At the r2SCAN+rVV10 level, B6 Bi3 Hf12 Hg1 Pb4 Tl2 in P-6m2 shows a volume of 20.8 Å³/atom.